DFT results

| Formula | Case | Functional | Remark | net Bader charge per unit area of the C [e/nm²] |
|---|---|---|---|---|
| Cu/C/Cu sandwich with fcc (111) leads and an C coverage of 3 atoms/nm² | stack given from the bottom upwards, close-packed rows parallel, two leads in alignment | r²SCAN | an idealized interface | -1.8 |
| C54 TiSi2(001) / 7.7 C atoms per nm² / bcc Mo(110) junction | layers listed bottom to top, 4:11 surface-cell match, strain up to 2%, close-packed rows of each crystal rotated 13° from those of the previous one, a < b < c setting | r²SCAN | an idealized interface; a lower structure may exist | -11.6 |